Simulation summary

HSEsol gives a (010) slab of Na$_2$Ag$_3$Cl$_5$ [C2/m] (5.9 Å thick film) a computed band gap of 3.40 eV. DFT (LDA) gives Ta$_4$BC [I422] (remark: doubtful: it includes the strain energy of another functional's geometry) an energy of mixing from Ta2B and Ta2C in the I4/mcm structure of 1.183 meV/atom. SevenNet-l3i5 (machine-learned potential) gives NaAgF$_2$ [Pm] a shear modulus (Hill average) of 9.68 GPa and a Young's modulus (Hill average) of 27.25 GPa. DFT-r2SCAN predicts that a (11$\bar{2}$0) slab of MoTiC$_2$ [P$\bar{6}$m2] (7.1 Å thick film) has a surface energy of 2.30 J/m². DFT-PBEsol gives Co$_{\mathrm{Ni}}$ in C15 ScNi$_2$ (1 in every 16 substituted) a substitution energy of 0.38 eV. HSE06@PBE gives the (010) surface of YTaO4 [P21/c] (7.4 Å film) an ionization energy of 8.65 eV. DFT-r2SCAN predicts that a (100) film of TaW (about 10 Å thick) has a density of states within about 0.2 eV of the Fermi level of 1.142 states/eV per atom. MS2 predicts that a nanosheet of NiClI [R3m] (1L nanosheet) has a largest spin moment on one atom of 1.523 μB. DFT-r2SCAN predicts that a (110) slab of B2 ScAl (16.6 Å thick film) has a work function of 3.77 eV. DFT-PBEsol gives L12 Pd$_3$Fe [Pm$\bar{3}$m] a volume of 14.0 Å³ per atom. DFT-PBE gives ordered Ta$_{0.25}$Nb$_{0.75}$ [Fm$\bar{3}$m] a volume of 18.1 Å³ per atom. DFT-PBEsol gives Au3CuSn4 [C2/m] a shortest distance between two atoms of 2.598 Å.